formula  theory  remark  result
gas-phase reaction AsH2(tBu) + H2O → AsH(tBu)(OH) + H2  r2SCAN-D4//PBE0-D3(BJ)  not checked against measurements; the barrier from the reactants' complex may be much higher  single-step enthalpy barrier at 298 K from separated reactants 207.7 kJ mol⁻¹
gas-phase reaction Al(OiPr)3 + NH3 → Al(NH2)(OiPr)2 + iPrOH  PBE0-D3(BJ)  not checked against measurements; the saddle lies below the separated products; the reactants first form a complex; the barrier from the reactants' complex may be much higher  single-step enthalpy barrier at 298 K from separated reactants -43.0 kJ mol⁻¹; S(TS) − ΣS(separated reactants) at 298 K and 1 bar, one step -153 J/(mol K)
gas-phase reaction AlH2(NEt2) → AlH3 + EtN=CHMe  ωB97M-V//PBE0-D3(BJ)  not checked against measurements; the saddle lies below the separated products  ΔH‡_298K for a single step 137.3 kJ mol⁻¹; ΔG‡ (298 K, 1 bar), one step 138 kJ mol⁻¹; ΔG‡ (500 K, 1 bar), one step 138 kJ mol⁻¹; ΔG‡ (700 K, 1 bar), one step 138 kJ mol⁻¹
gas-phase addition Nb((CH3)3CN)(N(CH3)2)3 + SiH4 → NbH(SiH3NC(CH3)3)(N(CH3)2)3  r2SCAN-D4//ωB97X-D3(BJ)  not checked against measurements  298 K activation enthalpy for the singlet channel measured from the separated-reactant asymptote 46.7 kJ mol⁻¹